DFT results

Within r2SCAN on HSE06 geometries, a N-on-Ga antisite in wurtzite GaN in P6$_3$mc (charge +3, spin 1/2, about Cs symmetry, nucleus: Ga with 4 N at 1.94 to 1.96 Å, 3.49 Å from the atom with the most spin) is found to have an e²qQ/h for ⁶⁹Ga of 4.06 MHz and a site spin magnetisation (Voronoi-cell integration) of -0.002 electrons.

A defect pair of the O self-interstitial and the O self-interstitial in β-Ga$_2$O$_3$ (charge +1, spin 1/2, about C1 symmetry, nucleus: Ga with 4 O at 1.79 to 2.03 Å, 2.41 Å from the atom with the most spin) was studied in r2SCAN on HSE06 geometries (remark: this charge is never the stable one), where its e²qQ/h for ⁶⁹Ga equals 69.4 MHz and its site spin magnetisation (Voronoi-cell integration) equals -0.002 electrons.